formula; method; result
Pm-3n Cr3Si(110) on F-43m ZnS(110); r²SCAN+rVV10; "shortest interfacial contact distance 2.22 Å; dipole-induced potential shift at the interface -0.34 eV"
lead metastannate/PbZr₀.₂₅Hf₀.₇₅O₃ heterostructure, strained to PbZr₀.₂₅Hf₀.₇₅O₃ (001); a dielectric-dependent hybrid + spin-orbit coupling; "valence band step from PbZr₀.₂₅Hf₀.₇₅O₃ to PbSnO₃ -0.354 eV; calculated band gap E_g of PbSnO₃ 3.016 eV; calculated band gap E_g of PbZr₀.₂₅Hf₀.₇₅O₃ 3.499 eV"
TcP₃(100) on SrCaSi(100); r²SCAN+rVV10; "work of separation W_sep 1.36 J/m^2; shortest interfacial contact distance 2.29 Å; dipole-induced potential shift at the interface 2.78 eV"
CoSn(0001) on SrPd₅(0001); r²SCAN+rVV10; "work of separation W_sep 3.93 J/m^2; shortest interfacial contact distance 2.72 Å; V_CPD -0.49 eV"